Computed values

When a Sc-on-Al substitution neighboring a B-on-Al substitution in wurtzite AlN (space group P63mc, no. 186) (charge +1, spin 1/2, about Cs symmetry, nucleus: Al with 4 N at 1.88 to 1.90 Å, 4.61 Å from the atom with the most spin, mean of 2 alike) is calculated with r²SCAN on HSE06 geometries, the aluminum-27 nuclear quadrupole coupling eQV_zz/h is -1.57 MHz and the atomic spin population (Voronoi partitioning) is 0.004 electrons.

We ran HSE06 on a Zr-on-Al substitution neighboring a Cl-on-O substitution in sapphire (Al2O3) (charge +1, spin 1/2, about C1 symmetry, nucleus: Al with 5 O at 1.77 to 2.03 Å and 1 Cl at 2.13 Å, 4.09 Å from the atom with the most spin) (remark: the sign means little, as η is near 1) and found that its aluminum-27 nuclear quadrupole coupling eQV_zz/h is -5.69 MHz and its electric field gradient asymmetry parameter is 0.90.

We ran r²SCAN on HSE06 geometries on Al on Hf's site next to Al on Hf's site in HfZrO4 (space group Pc) (polar orthorhombic phase, Hf and Zr in alternate (001) planes, charge -1, spin 1/2, about C1 symmetry, nucleus: Al with 5 O at 1.86 to 2.21 Å, part of the defect, 2.75 Å from the atom with the most spin) (remark: this charge is never the stable one) and found that its aluminum-27 nuclear quadrupole coupling eQV_zz/h is 6.49 MHz and its atomic spin population (Voronoi partitioning) is -0.002 electrons.

We ran r²SCAN on HSE06 geometries on a N-on-O substitution neighboring an Al-on-Ge substitution in argutite (GeO2) (charge +1, spin 1/2, about C1 symmetry, nucleus: Al with 5 O at 1.76 to 1.97 Å and 1 N at 1.89 Å, part of the defect, 1.89 Å from the atom with the most spin) (remark: this charge is never the stable one) and found that its aluminum-27 nuclear quadrupole coupling eQV_zz/h is 6.21 MHz and its atomic spin population (Voronoi partitioning) is -0.001 electrons.

When a N-on-O substitution neighboring an Al-on-La substitution in A-La2O3 (charge +2, spin 1/2, on the O site with 4 La at a mean 2.39 Å, about C1 symmetry, nucleus: Al with 3 O at 1.78 Å and 1 N at 1.94 Å, part of the defect, 1.94 Å from the atom with the most spin) is calculated with DD-PBE0 on HSE06 geometries, the aluminum-27 nuclear quadrupole coupling eQV_zz/h is -9.24 MHz and the atomic spin population (Voronoi partitioning) is 0.005 electrons.

We ran r²SCAN on HSE06 geometries on Al on Sn's site next to Al on Sn's site in rutile SnO2 (space group P42/mnm) (charge 0, spin 1, about C1 symmetry, nucleus: Al with 6 O at 1.87 to 2.17 Å, part of the defect, 2.17 Å from the atom with the most spin) and found that its aluminum-27 nuclear quadrupole coupling eQV_zz/h is -3.46 MHz and its atomic spin population (Voronoi partitioning) is -0.008 electrons.